Computed values

crystal  space group  system  theory  remark  result
hexagonal Zn4Rh2GeSi  P-6m2, No. 187  (11-20) face, 4.1-Å-thick slab  optB88-vdW  doubtful: it includes the strain energy of another functional's geometry  specific surface energy 1.24 J/m²
YbNi4P2  P42/mnm  (001) surface, 5.3 Å film  MACE-MPA-0 (machine-learned potential)  -  specific surface energy 1.80 J/m²
monoclinic diantimony trisulfide (Sb2S3)  P2_1/m, No. 11  two-dimensional structure, 3-layer  rVV10  -  valence band maximum below the vacuum level 5.30 eV
CdSbAsO5  P-1  -  DFT-PBEsol  -  conduction-band effective mass 1.17 m_0
Cs2TeO2F4  C2/m  Cl substituting for O, 1 in 8  r2SCAN+D3(BJ)-ATM  -  substitutional energy 0.88 eV
rhombohedral lanthanum aluminium oxide  R-3c, No. 167  aluminum-site nickel (Ni_{Al}), dopant: Ni, 7.14%  DFT (LDA)  -  total magnetic moment per cell 1 μB; largest single-site spin moment (m_max) 0.719 μB
triclinic Mo2W9Si16  P1, No. 1  two widely spaced dopants  PET-OMAD-S (machine-learned potential)  -  defect pairing energy (negative when pairing is favourable) -0.293 eV
hexagonal aluminium diboride (AlB2)  P6/mmm, No. 191  -  DFT-HSE06  -  D(E) averaged from about 0.4 eV below to about 0.4 eV above EF 0.113 states/eV per atom